DFT results

We ran r2SCAN+D3(BJ) on AlSSi (R3̄m, no. 166) (remark: without LO-TO splitting) and found that its highest optical phonon frequency at Γ is 531 cm^-1.

We ran HSE06 hybrid DFT on Ag₂Ca₂F₂SeTe (P4mm, no. 99) and found that its computed E_g^dir is 1.795 eV.

When Ge3Si2 (Imm2) is calculated with HSE06 hybrid DFT, the ΔE_f is 0.02 eV per atom.

We ran PBEsol+DMFT on Ni₂Si₂Ti (I4/mmm, no. 139) (10 GPa) and found that its largest paramagnetic-state d-shell local moment at long times is 0.149 μB, its max. instantaneous d moment is 1.632 μB and its quasiparticle mass enhancement is 1.210.

When Sc6AlGaSi4 (C2/m) is calculated with r2SCAN meta-GGA, the density of electronic states g(E) within roughly 0.4 eV on either side of the Fermi level is 0.508 states/eV per atom.

We ran r2SCAN meta-GGA on NiSiV (P6₃/mmc, no. 194) and found that its ρλ along the c-axis is 11.52 10⁻¹⁶ Ω m².

When GaLa₄Mg₂N₂Tl (I4/mmm, no. 139) is calculated with GGA-PBEsol, the ΔE_f is -0.76 eV per atom.

When CuHg2InTe4 (Cm) (+3.6% biaxial strain in the (010) plane, other dimensions held) is calculated with r2SCAN meta-GGA (remark: without LO-TO splitting), the highest optical phonon frequency at Γ is 151 cm^-1.

When Ge₆S₂Se₃Te (C2/m, no. 12) is calculated with HISS+SOC (remark: doubtful: so small a gap may close between the k-points), the computed band gap is 0.07 eV.

When CsS₂Sc (P6₃/mmc, no. 194) (uniaxial strain ∥ [11̄00]: -3%) is calculated with HISS, the computed band gap is 2.89 eV.

We ran DD-RSH-CAM on CGaOY (R3̄m, no. 166) and found that its computed band gap is 1.71 eV.

We ran MACE-MPA-0 (machine-learned potential) on AuBiO4 (I-4) (remark: doubtful: it relaxed to a cell whose proportions differ from the given one's by over 8%) and found that its lowest zone-centre optic mode frequency (negative when imaginary) is 107.0 cm^-1.